Calculated properties

Within BEEF-vdW against the same mixture relaxed again, orthorhombic magnesium iridium oxide (Mg2IrO4) (Imma) (compare: mixture) is found to have an energy in BEEF-vdW above the mixture of its competing phases of 49 meV per atom.
Within PBEsol+DMFT at 600 K with a fixed double counting, paramagnetic, tetragonal barium cobalt ruthenium silicide (BaCo8RuSi4) (I4/mcm) (double counting: fixed, bands: pbesol, kelvin: 600) is found to have a paramagnet's gap by DMFT of 0.0 eV, a mass enhancement by DMFT of 1.77, an electronic heat capacity coefficient γ by DMFT, per formula unit of 104.0 mJ/(mol K²), a paramagnet's largest lasting local moment along one axis by DMFT of 0.56 μB and a largest instantaneous local moment along one axis by DMFT of 1.52 μB.